Simulation summary

Q: What does HSE12 give for rhombohedral BaBi2Se4 (#166) (on the lattice of BaBi2S4)?
A: The theoretical smallest direct gap is 1.212 eV.

Q: What does PBEsol give for orthorhombic MgHg2Se2Te (#44)?
A: The shear modulus (Hill average) is 13.41 GPa, the Young's modulus (Hill average) is 36.65 GPa, the Poisson's ratio (Hill average) is 0.366, the longitudinal speed of sound in a polycrystal is 3.108 km/s, the transverse speed of sound in a polycrystal is 1.429 km/s and the elastic Debye temperature is 154.3 K.

Q: What does r2SCANh give for hexagonal gallium nitride (#194) (remark: doubtful: it includes the strain energy of another functional's geometry)?
A: The energy relative to the wurtzite structure is 625.1 meV/atom.

Task: estimate the PBE0 result for monoclinic InGaAl2N4 (#12).
Answer: theoretical band gap 4.2 eV